r2SCAN-D4//ωB97X-D3(BJ) gives gaseous CF2ICF2I (name: tetrafluoro-1,2-diiodoethane) (remark: this method's mean absolute error is over its lab check's limit) a vertical ionization energy of 9.40 eV.

ωB97M-V//ωB97X-D3(BJ) predicts that gaseous Sn(hmds) (name: (bis(trimethylsilyl)amido)tin) (remark: not checked against measurements) has a vertical ionization energy of 6.11 eV, an adiabatic ionization energy of 5.72 eV, a vertical electron affinity of 0.76 eV, an adiabatic electron affinity of 1.08 eV and an anion vertical detachment energy of 1.26 eV.